At the r2SCAN level, the Ti<sub>2</sub>ReB<sub>2</sub> (201) surface in P4/mbm shows a WF of 4.5 eV. According to r2SCAN+D4, the (010) face of dimorphite (As<sub>4</sub>S<sub>3</sub>) has a surface energy of 0.1 J/m2. At the GW (G₀W₀@HSE06) level, ordered BeSe<sub>0.5</sub>S<sub>0.5</sub> in P-4m2 shows a calculated band gap E<sub>g</sub> of 4.4 eV. At the r2SCAN+U+rVV10 level, Fe<sub>3</sub>H<sub>9</sub>S<sub>2</sub>O<sub>15</sub> in P1 shows a net spin moment of 0.0 μ_B/atom. At the G₀W₀@r2SCAN, before the exciton level, MgAl<sub>2</sub>Te<sub>4</sub> in I-4 shows a calculated G₀W₀ quasiparticle gap (excitonic effects neglected) of 3.60 eV. According to r2SCAN, chalcopyrite ZnSnAs<sub>2</sub> has a modulus of rigidity of 36 GPa and an elastic modulus (E) of 90 GPa. Experiment gives ZnSnAs2 (I-42d) a Young's modulus of 97.7 GPa. According to r2SCAN, MnFeCo<sub>2</sub> in P4/mmm has a mass density of 8.28 g cm⁻³, an energy relative to competing phases of 15 meV per atom, an atomization energy per atom of 4.53 eV per atom and a density of states at the Fermi energy of 0.31 per eV per atom. At the r2SCAN level, Ti<sub>4</sub>Ir<sub>3</sub> in I4/mmm (remark: the magnetic order is undecided) shows a largest atomic magnetic moment of 0.17 μB, a saturation magnetization of 0.07 T, a magnitude of the spin polarisation P at the Fermi energy of 16 % and an energy advantage of parallel spin alignment over the best alternative arrangement of 1 meV per magnetic atom. At the r2SCAN level, breithauptite (NiSb) in P63/mmc shows a compression modulus of 125 GPa. At the r2SCAN level, InVO<sub>4</sub>-I shows an optical dielectric constant calculated with r2SCAN of 3.85. According to r2SCAN, the KGa<sub>3</sub> (110) surface in I-4m2 has a surface energy of 0.6 J/m2. According to r2SCAN+rVV10, palmierite-type Ba<sub>3</sub>Nb<sub>2</sub>O<sub>8</sub> has a calculated band gap E<sub>g</sub> of 5.2 eV. At the r2SCAN level, TiVB<sub>2</sub> in Amm2 shows a mean surface energy of the equilibrium morphology of 3.32 J/m2, a fraction of the Wulff shape covered by the predominant {hkl} family of 44 %, a particle flatness (Wulff model) of 1.06, an elongation of the equilibrium morphology of 1.04, a sphericity (Wulff construction) of 0.94 and a formation energy E<sub>f</sub> of 5 nm NPs of -0.636 eV per atom. At the r2SCAN level, the (10-1) surface of MgAu2SnS4 in P2 shows a surface energy of 0.3 J/m2. According to r2SCAN+rVV10, the MnTe (111) surface in F-43m (remark: may be polar) has a surface energy of 0.6 J/m2. According to HSE06, Li<sub>4</sub>AgF<sub>5</sub> in C2/m has a calculated band gap E<sub>g</sub> of 4.8 eV.